Computed values

| compound | symmetry | case | theory | result | measured |
|---|---|---|---|---|---|
| NiGeS3 | C2/m | - | r2SCAN+rVV10 | energy above hull 32 meV/atom; cohesive energy 4.05 eV/atom; density 3.74 g/cm³ | - |
| C14H10N4 | #14 | - | r2SCAN+rVV10 | hole mass (along b) 5.4 m_e; hole mass (at 10° from the normal to the ab plane) 7.0 m_e; hole mass (at 10° from a) 14 m_e | - |
| Cl6PuRb3 | #14 | - | r2SCAN+U | energy above hull 18 meV/atom; density 3.35 g/cm³ | - |
| Ca2Na3O6Ta | #12 | - | r2SCAN | mean Bader basin volume (Na) 8.4 Å³; mean Bader basin volume (Ca) 11.4 Å³; mean Bader basin volume (Ta) 9.2 Å³; mean Bader basin volume (O) 16.1 Å³ | - |
| B4FeNa3O9 | #11 | - | r2SCAN+U shifted to the HSE06 gap | refractive index at long wavelengths 1.61; electronic permittivity 2.60; refractive index at 589 nm 1.63; birefringence at long wavelengths 0.050; birefringence at 589 nm 0.053; Abbe number 40 | - |
| CdF8O2V2 | #2 | - | r2SCAN+rVV10 | hole density of states mass 14 m_e; effective density of valence states at 300 K 1.3e+21 per cm³; distance to the next valence band 0.03 eV | - |
| Cl2CuFK | #140 | - | r2SCAN+U | field gradient Vzz (F) 18.0 ×10²¹ V/m²; field gradient's asymmetry (F) 0.00 | - |
| SbScTi | #129 | - | r2SCAN | states at the Fermi level 0.73 per eV per atom | - |
| GeNi5Sc6 | #65 | - | r2SCAN | mean Bader basin volume (Sc) 10.9 Å³; mean Bader basin volume (Ni) 20.6 Å³; mean Bader basin volume (Ge) 24.6 Å³ | - |
| C14 Ru2Sc | - | 99Ru Mössbauer effect | r2SCAN | mean isomer shift against Ru metal 0.19 mm/s | - |
| C14H15ClCuN2O7 | #2 | - | r2SCAN+rVV10 | energy above hull 201 meV/atom; cohesive energy 4.89 eV/atom; density 1.88 g/cm³ | - |
| In3Ni2Y | #191 | - | r2SCAN | mean Bader basin volume (Y) 18.2 Å³; mean Bader basin volume (Ni) 16.6 Å³; mean Bader basin volume (In) 21.8 Å³ | - |
| MnAu2Br6 | C2/c | - | r2SCAN+U+rVV10 | sizes of spin moments (with spin-orbit coupling, Mn) 4.25 μB; net spin moment (with spin-orbit coupling) 4.15 μB per formula unit | - |
| TiAlGe | P4/nmm | - | r2SCAN | absorption of a small sphere in water (400 to 700 nm) 8.5 μm²/μm³; absorption of a small sphere in water (700 to 1350 nm) 3.1 μm²/μm³ | - |
| CrRh2 | #194 | - | r2SCAN | mean Bader charge (Cr) 0.75 e; mean Bader charge (Rh) -0.38 e | - |
| Fe4MnO8Zn | #216 | - | r2SCAN+U | gap slope with pressure -17.8 meV/GPa; theoretical gap slope with log volume 3.18 eV; theoretical least direct gap slope with log volume 3.18 eV; log moment slope with log volume 0.11; hydrostatic bulk modulus 178 GPa | - |
| In4LaNaPd2 | #38 | - | r2SCAN | electrons per atom (filled shells, La 5d) 2.1; band centre from the Fermi level (filled shells, La 5d) -2.57 eV; electrons per atom (filled shells, La 4f) 0.2; band centre from the Fermi level (filled shells, La 4f) -1.82 eV; electrons per atom (filled shells, Pd 4d) 9.3; band centre from the Fermi level (filled shells, Pd 4d) -3.27 eV | - |
| Co3HfP2 | #12 | - | r2SCAN | states at the Fermi level 0.33 per eV per atom | - |
| MoSiV2 | #40 | - | r2SCAN | shear modulus 131 GPa; Young's modulus 329 GPa; Poisson ratio 0.26; density 7.02 g/cm³; hydrostatic bulk modulus 229 GPa; universal anisotropy index 0.05 | - |
| Ca8AuBi5 | I-4 | - | r2SCAN+rVV10 | electrons per atom (filled shells, Au 5d) 9.9; band centre from the valence band top (filled shells, Au 5d) -4.24 eV; electrons per atom (filled shells, Bi 6s) 1.8; band centre from the valence band top (filled shells, Bi 6s) -10.12 eV; electrons per atom (filled shells, Bi 6p) 4.9; band centre from the valence band top (filled shells, Bi 6p) -1.52 eV | - |
| LuMoO6Ra2 | #71 | - | r2SCAN+U | mean Bader charge (Ra) 1.61 e; mean Bader charge (Lu) 2.18 e; mean Bader charge (Mo) 2.63 e; mean Bader charge (O) -1.34 e | - |
| GeNbNi6 | #187 | - | r2SCAN | interband ε2 (0.5 eV) 34; interband ε2 (0.75 eV) 51; interband ε2 (1 eV) 51; interband ε2 (1.25 eV) 30; interband ε2 (1.5 eV) 39; interband ε2 (2 eV) 39 | - |
| Sr3In2Sn3 | Cmcm | - | r2SCAN | electrons per atom (filled shells, In 5s) 1.3; band centre from the Fermi level (filled shells, In 5s) -6.00 eV; electrons per atom (filled shells, In 5p) 2.3; band centre from the Fermi level (filled shells, In 5p) -3.19 eV; electrons per atom (filled shells, Sn 5s) 1.5; band centre from the Fermi level (filled shells, Sn 5s) -7.24 eV | - |
| BaFe2S3 | #6 | - | r2SCAN | electron density of states mass 14 m_e; effective density of conduction states at 300 K 1.3e+21 per cm³; distance to the next conduction band of its spin 0.01 eV; hole mass 8.3 m_e; hole density of states mass 12 m_e; effective density of valence states at 300 K 9.9e+20 per cm³ | - |
| potassium hexaiodotechnetate(IV) | #14 | - | r2SCAN+rVV10 | distance to the next valence band of its spin 0.00 eV | - |
| AgF11Sb2 | #140 | - | r2SCAN | mean Bader charge (Ag) 0.91 e; mean Bader charge (Sb) 3.39 e; mean Bader charge (F) -0.70 e | - |
| LiFe(SeO4)2 | C2/m | - | HSE06 | sizes of the largest moments within atomic spheres (Fe) 4.07 μB | - |
| ordered Hf0.5Ti0.5Fe | #225 | - | r2SCAN | mean Bader charge (Hf) 1.32 e; mean Bader charge (Ti) 1.32 e; mean Bader charge (Fe) -1.32 e | - |
| O12P3SbTiZn | #161 | - | r2SCAN shifted to the HSE06 gap | refractive index at long wavelengths 1.94; electronic permittivity 3.76; refractive index at 589 nm 2.07; birefringence at long wavelengths 0.060; birefringence at 589 nm 0.226; onset of direct absorption at 1 per μm 2.41 eV | - |
| Br3Cl4Cs3Ge2 | #44 | - | r2SCAN+rVV10 | electron density of states mass 0.89 m_e; effective density of conduction states at 300 K 2.1e+19 per cm³; distance to the next conduction band 0.20 eV; hole mass 0.22 m_e; hole density of states mass 0.62 m_e; effective density of valence states at 300 K 1.2e+19 per cm³ | - |
| BaSnS2 | P21/m | - | HSE06 | theoretical band gap 1.32 eV | BaSnS2 (monoclinic, P21/c): band gap = 2.4 eV |
| ordered Ba0.8Ca0.2Se | #166 | - | r2SCAN+rVV10 | bulk over shear modulus 1.73; longitudinal sound speed 3.96 km/s; transverse sound speed 2.26 km/s; mean sound speed 2.51 km/s; Debye temperature 231 K; minimum lattice thermal conductivity 0.45 W/(m K) | - |